First-principles data

[r2SCAN] Ni2ZrAl (Fm-3m): spin polarization P of the electric current (P < 0 for minority spin) = 0.00 %, ħω_p (minimum over directions) = 4.57 eV, maximum directional plasma frequency ωp,max = 4.57 eV, ρ0λ = 9.4 10⁻¹⁶ Ω m², resistivity times electron mean free path along the axis where the product is smallest = 9.4 10⁻¹⁶ Ω m², ρ0λ along the worst transport axis = 9.4 10⁻¹⁶ Ω m²
[r2SCAN] AlB2Sc2 (Cmmm, #65): spin polarization P of the electric current (P < 0 for minority spin) = 0.00 %, ħω_p (minimum over directions) = 3.28 eV, maximum directional plasma frequency ωp,max = 4.92 eV, ρ0λ = 18.8 10⁻¹⁶ Ω m², resistivity times electron mean free path along the axis where the product is smallest = 12.4 10⁻¹⁶ Ω m², ρ0λ along the worst transport axis = 28.0 10⁻¹⁶ Ω m²
[r2SCAN] A15 NiV3: spin polarization P of the electric current (P < 0 for minority spin) = 0.00 %, ħω_p (minimum over directions) = 2.52 eV, maximum directional plasma frequency ωp,max = 2.52 eV, ρ0λ = 17.0 10⁻¹⁶ Ω m², resistivity times electron mean free path along the axis where the product is smallest = 17.0 10⁻¹⁶ Ω m², ρ0λ along the worst transport axis = 17.0 10⁻¹⁶ Ω m²
[r2SCAN] As2Hf3 (Pnma, #62): spin polarization P of the electric current (P < 0 for minority spin) = 0.00 %, ħω_p (minimum over directions) = 1.92 eV, maximum directional plasma frequency ωp,max = 2.59 eV, ρ0λ = 34.0 10⁻¹⁶ Ω m², resistivity times electron mean free path along the axis where the product is smallest = 29.8 10⁻¹⁶ Ω m², ρ0λ along the worst transport axis = 37.9 10⁻¹⁶ Ω m²
[r2SCAN] Au3GeY4 (Pmm2, #25): spin polarization P of the electric current (P < 0 for minority spin) = 0.00 %, ħω_p (minimum over directions) = 1.18 eV, maximum directional plasma frequency ωp,max = 4.15 eV, ρ0λ = 25.0 10⁻¹⁶ Ω m², resistivity times electron mean free path along the axis where the product is smallest = 12.4 10⁻¹⁶ Ω m², ρ0λ along the worst transport axis = 118.6 10⁻¹⁶ Ω m²
[r2SCAN+rVV10] GeSiTe3 (P-31m, #162): spin polarization P of the electric current (P < 0 for minority spin) = 0.00 %, rms Fermi velocity = 4.05 10⁵ m/s, ħω_p (minimum over directions) = 2.28 eV, ρ0λ = 32.6 10⁻¹⁶ Ω m², resistivity times electron mean free path along the axis where the product is smallest = 31.0 10⁻¹⁶ Ω m², ρ0λ along the worst transport axis = 36.5 10⁻¹⁶ Ω m²
[r2SCAN] CHfTi2 (C2/m, #12): spin polarization P of the electric current (P < 0 for minority spin) = 0.00 %, ħω_p (minimum over directions) = 1.96 eV, maximum directional plasma frequency ωp,max = 2.38 eV, ρ0λ = 23.4 10⁻¹⁶ Ω m², resistivity times electron mean free path along the axis where the product is smallest = 18.8 10⁻¹⁶ Ω m², ρ0λ along the worst transport axis = 28.7 10⁻¹⁶ Ω m²
[r2SCAN] CSiTa2 (P63/mmc, #194): spin polarization P of the electric current (P < 0 for minority spin) = 0.00 %, ħω_p (minimum over directions) = 4.12 eV, maximum directional plasma frequency ωp,max = 5.38 eV, ρ0λ = 15.5 10⁻¹⁶ Ω m², resistivity times electron mean free path along the axis where the product is smallest = 11.8 10⁻¹⁶ Ω m², ρ0λ along the worst transport axis = 18.4 10⁻¹⁶ Ω m²
[r2SCAN] Ge2NiZr2 (C2/m, #12): spin polarization P of the electric current (P < 0 for minority spin) = 0.00 %, ħω_p (minimum over directions) = 2.50 eV, maximum directional plasma frequency ωp,max = 2.79 eV, ρ0λ = 24.2 10⁻¹⁶ Ω m², resistivity times electron mean free path along the axis where the product is smallest = 22.3 10⁻¹⁶ Ω m², ρ0λ along the worst transport axis = 25.6 10⁻¹⁶ Ω m²
[r2SCAN] tetragonal tungsten bronze Nb5O15Sr3: spin polarization P of the electric current (P < 0 for minority spin) = 0.00 %, ħω_p (minimum over directions) = 1.28 eV, maximum directional plasma frequency ωp,max = 3.39 eV, ρ0λ = 48.1 10⁻¹⁶ Ω m², resistivity times electron mean free path along the axis where the product is smallest = 21.7 10⁻¹⁶ Ω m², ρ0λ along the worst transport axis = 121.6 10⁻¹⁶ Ω m²
[r2SCAN] AsS4Y5 (Immm, #71): spin polarization P of the electric current (P < 0 for minority spin) = 0.00 %, ħω_p (minimum over directions) = 5.05 eV, maximum directional plasma frequency ωp,max = 6.16 eV, ρ0λ = 13.1 10⁻¹⁶ Ω m², resistivity times electron mean free path along the axis where the product is smallest = 11.2 10⁻¹⁶ Ω m², ρ0λ along the worst transport axis = 15.8 10⁻¹⁶ Ω m²
[r2SCAN] AgAlLi2 (F-43m, #216): spin polarization P of the electric current (P < 0 for minority spin) = 0.00 %, ħω_p (minimum over directions) = 7.81 eV, maximum directional plasma frequency ωp,max = 7.81 eV, ρ0λ = 8.9 10⁻¹⁶ Ω m², resistivity times electron mean free path along the axis where the product is smallest = 8.9 10⁻¹⁶ Ω m², ρ0λ along the worst transport axis = 8.9 10⁻¹⁶ Ω m²
[r2SCAN] KOsSi (P4/nmm, #129): spin polarization P of the electric current (P < 0 for minority spin) = 0.00 %, ħω_p (minimum over directions) = 0.71 eV, maximum directional plasma frequency ωp,max = 3.76 eV, ρ0λ = 22.2 10⁻¹⁶ Ω m², resistivity times electron mean free path along the axis where the product is smallest = 15.1 10⁻¹⁶ Ω m², ρ0λ along the worst transport axis = 329.0 10⁻¹⁶ Ω m²
[r2SCAN] Ba3Ga3Si (Imm2, #44): spin polarization P of the electric current (P < 0 for minority spin) = 24 %, ħω_p (minimum over directions) = 0.67 eV, maximum directional plasma frequency ωp,max = 2.05 eV, ρ0λ = 58.4 10⁻¹⁶ Ω m², resistivity times electron mean free path along the axis where the product is smallest = 34.6 10⁻¹⁶ Ω m², ρ0λ along the worst transport axis = 253.7 10⁻¹⁶ Ω m²
[r2SCAN] HfAu3 (Pmmn): spin polarization P of the electric current (P < 0 for minority spin) = 0.00 %, ħω_p (minimum over directions) = 3.70 eV, maximum directional plasma frequency ωp,max = 5.72 eV, ρ0λ = 14.4 10⁻¹⁶ Ω m², resistivity times electron mean free path along the axis where the product is smallest = 9.8 10⁻¹⁶ Ω m², ρ0λ along the worst transport axis = 22.2 10⁻¹⁶ Ω m²
[r2SCAN] AlY (Cmcm, #63): spin polarization P of the electric current (P < 0 for minority spin) = 36 %, ħω_p (minimum over directions) = 2.71 eV, maximum directional plasma frequency ωp,max = 3.65 eV, ρ0λ = 19.7 10⁻¹⁶ Ω m², resistivity times electron mean free path along the axis where the product is smallest = 15.3 10⁻¹⁶ Ω m², ρ0λ along the worst transport axis = 28.2 10⁻¹⁶ Ω m²